1. Ir(CH2CHCH2)3* dissociation to Ir(CH2CHCH2)2(CH2CCH2)* + H* on CH2CHCH2/Ir(111) with 1.9 CH2CHCH2 species/nm², periodic surface cell of 1.61 square nanometres: rev-vdW-DF2 (remark: this method missed its lab check on clean surfaces' barriers; any barrier to entering the layer is left out) transition-state energy relative to the gas-phase reactant -0.68 eV
2. Si2H6* + F* → SiH3SiH2* + HF* on the Si-terminated HfSi(210) surface (b < c < a): RPBE//rev-vdW-DF2 (remark: an adsorbate has partly split; only an estimate, as no saddle converged) E_a relative to separately adsorbed reactants 1.74 eV
3. a free-standing (100) film of 8 cation layers cut from tetragonal (P42/nmc) Hf0.5Zr0.5O2, indexed on a 3.6 × 3.6 × 5.2 Å cell, Hf and Zr in alternate planes, with 1 × (O replaced by NH) on each face per 37 Å² cell: HSE06 on r2SCAN+rVV10 geometries (remark: not checked against measurements; it may have no barrier to the lower form; only metastable) E_surf (mean of both faces, relative to the crystal and free NH3 and H2O at 0 K) 1.87 J/m2, energy with respect to the bulk monoclinic (P21/c) phase and isolated NH3 and H2O molecules at 0 K 664.3 meV per cation
4. zinc-blende ZnSe in F-43m, Cr on Zn's site, net spin 3 μB at charge +1 and 4 μB at charge 0: HISS (remark: such values missed their lab check) reorganisation energy λ for q = +1, starting at the q = 0 equilibrium geometry 0.37 eV, electron–phonon coupling strength (Huang–Rhys factor) in charge state +1, from the geometry of charge state 0 22, effective phonon energy at charge +1, +1/0 configuration coordinate 16 meV, reorganisation energy λ for q = 0, starting at the q = +1 equilibrium geometry 0.40 eV, electron–phonon coupling strength (Huang–Rhys factor) in charge state 0, from the geometry of charge state +1 23, effective phonon energy at charge 0, +1/0 configuration coordinate 16 meV